Calculated properties

Formula  Space group  System  Theory  Remark  γ_surf [J/m^2]
(100) Hf11Zr7N24 surface  No. 38  -  r2SCAN  -  1.4
(01-12) delafossite copper(I) aluminate surface  No. 166  -  r2SCAN  -  1.1
(211) Cs3KGe surface  No. 217  -  r2SCAN  -  0.1
(11-26) TiGeCl6 surface  No. 146  -  r2SCAN+rVV10  -  0.2
(1-11) BaLaTi2O5N surface  No. 1  -  r2SCAN  -  1.3
Li14Mg4Cd2ZnSi7Te28  I-4  (001) surface  r2SCAN  may be polar  0.5
(100) FeIr8 surface  No. 139  -  r2SCAN  -  2.9
(001) Pt2Be2Tl surface  No. 139  -  r2SCAN  perhaps lowered by a distortion  0.4
(113) GaSiSb surface  No. 92  -  r2SCAN  -  0.7
(201) TaReB surface  No. 51  -  r2SCAN  -  3.6
K5MnZrNbO5F6  P-421m  (001) surface  r2SCAN+U+rVV10  -  0.3
(01-11) NaSr2Ta3O9 surface  No. 165  -  r2SCAN  -  1.2
(30-2) Pb3SnGe4Te8 surface  No. 8  -  r2SCAN+rVV10  -  0.4
Ag2GaAlTe4  I-42m  (103) surface  r2SCAN  -  0.3
(101) Tl3ReO6 surface  No. 2  -  r2SCAN  -  0.1
(001) ZnAl6Si2 surface  No. 12  -  r2SCAN+rVV10  -  1.0
(110) BiV3O9 surface  No. 12  -  r2SCAN+rVV10  -  0.5
(112) CoNiBe2 surface  No. 26  -  r2SCAN  -  2.6
(110) Mg2Cd8Sb3As17 surface  No. 5  -  r2SCAN+rVV10  -  0.7
CuBS2  R3c  (11-20) surface  r2SCAN  perhaps lowered by a distortion  0.2
Rb2CdSiTe4  C2  (010) surface  r2SCAN+rVV10  -  0.2
(114) InGa2AlBi2Sb2 surface  No. 25  -  r2SCAN  -  0.5
(102) HgGaAlGeAs4 surface  No. 113  -  r2SCAN  -  0.6
ZnBe2O3  Imm2  (132) surface  r2SCAN  -  1.3
(10-11) Ti4Sn5O18 surface  No. 150  -  r2SCAN  -  1.3
(2-1-13) BaSr3In6Ga2Ge15 surface  No. 146  -  r2SCAN  perhaps lowered by a distortion  0.7
RuP  P-1  (11-1) surface  r2SCAN  -  1.5
(10-14) ScMoC2 surface  No. 166  -  r2SCAN  -  1.2
Mn3Fe  Pmmm  (012) surface  r2SCAN  -  1.9
(100) NdBiBr surface  No. 129  -  r2SCAN+rVV10  -  0.4
(001) Ag2ZnSiTe4 surface  No. 82  -  r2SCAN  may be polar  0.4
Mo2SiAs  P-6m2  (11-22) surface  r2SCAN  -  2.2